First-principles data

We ran ωB97M-V//ωB97X-D3(BJ) on the protolytic elimination of HBr from W(NH2)3Br2 + NH3 to form W(NH2)4Br in the gas phase (remark: this method missed its lab check on transition metals' reaction enthalpies; strong spin-orbit coupling is left out) and found that its enthalpy of reaction at 298 K is 63.2 kJ mol⁻¹, its Gibbs free energy of the products relative to the reactants at 100 °C and 1 bar is 58.3 kJ mol⁻¹, its Gibbs free energy of the products relative to the reactants at 200 °C and 1 bar is 56.4 kJ mol⁻¹, its Gibbs free energy of the products relative to the reactants at 300 °C and 1 bar is 54.3 kJ mol⁻¹ and its Gibbs free energy of the products relative to the reactants at 400 °C and 1 bar is 51.9 kJ mol⁻¹.
We ran DD-PBE0 on HSE06 geometries on a Se–Pt defect pair (Se(Si)–Pt(Si)) in Si (charge +1, spin 1/2, about C1 symmetry, nucleus: Pt with 3 Si at 2.32 to 2.34 Å and 1 Se at 2.52 Å, part of the defect and with the most spin) (remark: sensitive to the k-mesh) and found that its integrated spin magnetization in the atom's Voronoi volume is 0.222 electrons.
We ran HSE06 on r²SCAN geometries on sulfur on the zinc site at the undissociated screw dislocation in ZnS (F-43m, no. 216) (Burgers vector 1/2⟨110⟩, line along ⟨110⟩, core structure: shuffle set, in the middle of a six-membered ring, one defect per 15.2 Å of line) (remark: not checked against measurements) and found that its stable q (core site, EF − EV = Eg/2) is -2 e, its thermodynamically stable defect charge state in bulk, midgap Fermi level is 0.00 e, its (+2/+1) transition level above the bulk valence band maximum for the defect at the dislocation core is 0.46 eV, its (+1/0) transition level above the bulk valence band maximum for the defect at the dislocation core is 0.54 eV, its (0/-2) transition level above the bulk valence band maximum for the defect at the dislocation core is 1.60 eV and its ε(+2/+1) − E_VBM in the bulk is 0.19 eV.
We ran r²SCAN with semicore states on an In atom (bonded to 5 O at 2.09 to 2.32 Å) in amorphous In-Ga-Zn-O (In:Ga:Zn = 4:1:1) (quenched, defect-free, sample ID 5) (remark: such values missed their lab check, which had only other elements; a learned potential made the glass) and found that its nuclear quadrupole interaction constant C_Q(¹¹⁵In) is -245 MHz.
We ran PBEsol (partly with r²SCAN force constants) + T-matrix on a Ti dopant on an In site (Ti(In)) in InN (defect charge of +1) (remark: not checked against measurements; the defect's scattering is probably a little low; a charged defect's resonance can depend on the cell's size; from a small supercell, whose images affect the defect strongly; the host's gap nearly or wholly closes in this functional) and found that its lowest-lying phonon scattering resonance frequency, phase-shift derived, sharp or broad is 4.7 THz.
When the ligand transfer F* + CH3OH → OCH3* + HF, which hands OCH3 to a top Zr atom (originally bonded to 6 F) on β-ZrF4(100) (1.54 nm² cell) is calculated with HSE06-D3(BJ)//r²SCAN+rVV10 (remark: r2SCAN+rVV10 missed its lab check on barriers; the saddle may be that of another motion), the barrier height measured from the adsorbed state is 1.23 eV, the ETS − E_separated reactants is -0.19 eV, the Ea,rev (from the adsorbed products) is 0.14 eV and the largest cumulative energy rise from any state to a later one on the reaction and desorption pathway is 1.31 eV.
We ran harmonic transition-state theory on optB88-vdW//rev-vdW-DF2 on the reaction Ni(CH2CHCH2)(Cp)* → Ni(Cp)* + CH2CHCH2* on Al-terminated NiAl(100) (remark: the same calculation in rev-vdW-DF2 missed its lab check on barriers; the saddle has no imaginary mode on a rigid slab; the barrier may be too low, as DFT didn't follow the whole path) and found that its log10 of the rate constant of the forward reaction in s⁻¹ at 200 °C is 11.5, its log10 of the rate constant of the forward reaction in s⁻¹ at 300 °C is 11.7, its log10 of the rate constant of the forward reaction in s⁻¹ at 400 °C is 11.8, its log₁₀(k_−1/s⁻¹), reverse step, per site with θ = 1 for each reacting adsorbate, T = 300 °C is 0.7 and its log10 of the reactive sticking probability at 300 °C is 0.0.
When a Sc–Hf defect pair (Sc(Al)–Hf(Al)) in AlN (charge -1, spin 1, about Cs symmetry, nucleus: Al with 4 N at 1.87 to 1.92 Å, 4.63 Å from the atom with the most spin) is calculated with DD-PBE0 on HSE06 geometries (remark: the sign means little, as η is near 1), the quadrupole coupling constant CQ(²⁷Al) is -1.65 MHz.
We ran DFT-r2SCAN on an O atom (bonded to 3 Ga; 3.06 Å from the defect) at an O vacancy holding one H (charge +1; as H on metal; the missing O was bonded to 3 Ga; nearest metals Ga at 1.9 Å, Ga at 2.1 Å, Ga at 2.4 Å, Ga at 3.4 Å and Ga at 3.6 Å) in In-Ga-O in the amorphous phase (In:Ga at. ratio 1:5) (remark: such values missed their lab check; a learned potential made the glass; includes a lasting rearrangement of the glass) and found that its ¹⁷O C_Q is 6.41 MHz and its asymmetry parameter η of the electric field gradient tensor is 0.30.
When an O atom (in CH3O; bonded to C, and to Ti of the surface; accepting an H bond from O) of the adsorbed product of the step OH* + MeOH → OMe* + H2O on hydroxyl-covered anatase TiO2(001) with a terminal OH density of 4.7 × 10¹⁴ cm⁻² (surface coverage 0.78 nm⁻²) is calculated with r²SCAN on r²SCAN+rVV10 geometries (remark: the real surface's full reconstruction is left out; the product may have lower forms), the ground-state Bader charge of O is -1.13 e, the final-state Bader charge of O, including the core-hole charge is -0.69 e and the adsorbate's uptake of Bader electrons in response to core ionisation (overstates the charge transfer) is 0.38.
When In2O3 (Ia-3) with B on 3.12% of the In sites (9.5×10²⁰ cm⁻³) (periodic array of neutral dopants, site beside 6 O, at the undoped r2SCAN lattice, site symmetry 1, no spin-orbit coupling) is calculated with LAK on r²SCAN geometries (remark: the same calculation in HSE06 missed its lab check; another form is close in energy, and other methods may prefer it; other states lie between the host-like edges), the theoretical energy gap change due to doping, between the band edges of host character is 0.004 eV.
When gaseous TaCl3(NEtMe) (name: trichloro(ethylmethylamido)tantalum) is calculated with G0W0@ωB97X-D3(BJ)//ωB97X-D3(BJ) (remark: not checked against measurements), the electron binding energy of occupied level 7, numbered downward from the highest with degenerate levels taken together is 12.6 eV, the electron binding energy of occupied level 8, numbered downward from the highest with degenerate levels taken together is 12.7 eV, the electron binding energy of occupied level 9, numbered downward from the highest with degenerate levels taken together is 13.0 eV, the electron binding energy of occupied level 10, numbered downward from the highest with degenerate levels taken together is 13.3 eV, the electron binding energy of occupied level 11, numbered downward from the highest with degenerate levels taken together is 13.5 eV and the electron binding energy of occupied level 12, numbered downward from the highest with degenerate levels taken together is 13.6 eV.